Computed values

MACE-MPA-0 (machine-learned potential) predicts that scrutinyite-type SnO2 has a formation energy from the elements of -1.8 eV/atom. As measured, SnO2 (tetragonal, P42/mnm) has a formation enthalpy of -580.7 kJ/mol (298 K). PBE+D3(BJ) predicts that a (11-20)-oriented ordered Mg0.75Zn0.25O surface [R-3m, no. 166] (6.0 Å thin film) has an E_vac − E_VBM of 4.5 eV. PBEsol predicts that a neutral Nb-on-Hf antisite defect in HfNb2CN2 [P-3m1, no. 164] (24 atoms per supercell) has a density of electronic states g(E) within roughly 0.4 eV on either side of the Fermi level of 0.374 states/eV per atom. r²SCAN predicts that Si3Sn2Ge [Cm, no. 8] (remark: doubtful: it includes the strain energy of another functional's geometry) has a formation energy from the elements of 0.1 eV/atom.